First-principles data

Crystal; Space group; Case; Theory; Remark; Result
rutile TiO2; P42/mnm; interstitial Ni; DD-RSH-CAM; "a lower state may be missing; this method missed its lab check on levels"; "zero-phonon energy for electron capture at a centre of charge +3 3.03 eV; Franck–Condon shift for electron capture at charge +3 1.18 eV; mean phonon energy of the q → q − 1 electron-capture transition with q = +3 86 meV; lower bound on the Huang–Rhys factor S for electron capture in charge state +3 13.8; classical barrier for nonradiative electron capture in the +3 charge state 0.72 eV; peak photon energy emitted if electron capture by the +3 charge state is radiative 1.85 eV"
amorphous In-Ga-Zn-O (In:Ga:Zn = 2:1:2); -; "Zn atom (neighbours O at 1.92, 1.95, 1.99 and 2.04 Å; nearest metal Zn at 2.92 Å), sample 2, generated by quenching, no defect introduced"; HSE06 ΔSCF on r2SCAN geometries; "not checked against measurements; a learned potential made the glass"; Zn 2p XPS binding energy shift vs. the mean over Zn atoms in the defect-free film -0.18 eV
aluminium nitride; -; scandium–vacancy pair moving on the aluminum sublattice, path: the lowest for long-range travel within one plane, charge -3; HSE06; "a rival form or path lies close; not checked against measurements"; "lowest principal value of the migration dipole tensor, P_saddle − ⟨P_ground⟩ with the ground state averaged over its orientations (positive when it dilates the lattice) -14.8 eV; intermediate principal value of the saddle-point elastic dipole tensor relative to the orientation-averaged ground state (positive = expansive) 0.6 eV; largest principal value of the saddle-point elastic dipole tensor relative to the orientationally averaged ground-state dipole tensor (positive for lattice expansion) 9.2 eV"
hydroxylated monoclinic ZrO2(-111), with 4.5 bridging OH per nm²; -; "reaction O-[C3H9Si]* + MoCl5 → O-MoCl4* + [C3H9Si]Cl at a full inhibitor layer of (dimethylamino)trimethylsilane (bound by SiMe3(NMe2) + H* → SiC3H9* + C2H7N; 3.0 per nm²), less one molecule per cell,, 1.33 nm² cell"; optB88-vdW//r2SCAN+rVV10; "not checked against measurements; other bonds change too"; "reaction energy to the adsorbed products, relative to the separated reactants -2.80 eV; overall reaction energy, separated reactants to separated products -2.11 eV"
gaseous AlH(OH2); -; name: aquahydridoaluminium; binary-encounter-Bethe (BEB) theory on Hartree-Fock orbitals with an ωB97M-V threshold; "not checked against measurements; a structure keeps a stray imaginary mode"; "maximum total electron-impact ionization cross section 7.38 Å²; electron energy at the peak of the ionisation cross section 50 eV"
substrate-free HfO₂ film with a thickness of 8 cation layers, cut parallel to the (011) plane of the polar Pca21 crystal; -; polarization along c, chlorine substituted for oxygen 2:1 on both surfaces, 1 O replaced per surface per 37 Å² cell; r2SCAN+rVV10; "not checked against measurements; includes the effect of the field from its faces' net charge; it may have no barrier to the lower form; rough, as the bare film leaves this phase; only metastable"; E(products) − E(reactants) per O replaced by 2 Cl when the clean slab reacts with HCl and liberates H₂O -1.716 eV
tetragonal La:ZrO₂ (space group P42/nmc) with 6.25% La on the cation sublattice, 1.56% compensating vacancies on the O sublattice and sequential dopant filling of adjacent cation layers perpendicular to the polar phase's c axis; -; unstrained Zr₃₀La₂O₆₃ supercell; r2SCAN+rVV10; not checked against measurements; "arithmetic mean of the Voigt and Reuss bulk moduli 187 GPa; G_H 74 GPa"
amorphous In-Ga-Zn-O (In:Ga:Zn = 1:2:1); -; Ga atom (bonded to 5 O at 1.84 to 2.32 Å), sample 4, generated by quenching, no defect introduced; LAK on r2SCAN geometries; "such values missed their lab check; a learned potential made the glass"; C_Q (e²qQ/h) of ⁷¹Ga 26.1 MHz
ordered Hf₀.₅Zr₀.₅O₂; Pc; (Si_Hf–Si_Hf) defect complex, defect with net charge 0 in the polar orthorhombic polymorph, (001) planes occupied alternately by hafnium and zirconium; r2SCAN; such values missed their lab check; "O 1s E_B(defective) − E_B(pristine) in the initial-state picture for an atom 1.1 Å from the defect centre -0.37 eV; O 1s E_B(defective) − E_B(pristine) in the initial-state picture for an atom 1.7 Å from the defect centre -0.59 eV; O 1s E_B(defective) − E_B(pristine) in the initial-state picture for an atom 2.1 Å from the defect centre -0.19 eV; O 1s E_B(defective) − E_B(pristine) in the initial-state picture for an atom 2.4 Å from the defect centre 0.08 eV; O 1s BE shift vs. the defect-free crystal in the initial-state approximation (single atom 2.7 Å from the defect centre, 3rd highest in value of 3 environments at this distance) -0.15 eV; initial-state O 1s core-level shift (ΔBE) from pristine bulk for one atom in the shell 2.7 Å from the defect center, ranked 2nd of the shell's 3 site classes by decreasing value 0.17 eV"
isolated system of one neutral boron atom and one neutral scandium atom; -; lowest-lying state found, measured from the free-atom dissociation limit; scalar-relativistic Hartree-Fock; not checked against measurements; "interaction potential at an internuclear distance of 0.8 Å 63.87 eV; interaction potential at an internuclear distance of 0.9 Å 38.13 eV; interaction potential at an internuclear distance of 1 Å 23.51 eV; interaction potential at an internuclear distance of 1.1 Å 15.28 eV; interaction potential at an internuclear distance of 1.2 Å 10.60 eV; interaction potential at an internuclear distance of 1.3 Å 7.774 eV"
a-Al₂O₃ with an OH site density of 7.2 sites/nm²; -; (tert-butyl)phosphine adsorbed, 1.11 nm² of surface per supercell; r2SCAN+rVV10; "not checked against measurements; one patch of a glass that a learned potential made; the slab has a lower form"; molecular adsorption energy (negative if bound) -0.94 eV
Sc- and F-doped o-ZrO₂ (Pca2₁), Sc on 3.12% of cation sites and F on 1.56% of anion sites; -; stress-free cell, one SQS of composition Zr₃₁ScO₆₃F, uniform +P to -P reversal, polar ↔ spacer layers; r2SCAN+rVV10; -; "mean distance moved by the anions relative to the cations 0.570 Å; path-averaged dynamical charge of the anion -1.95 e"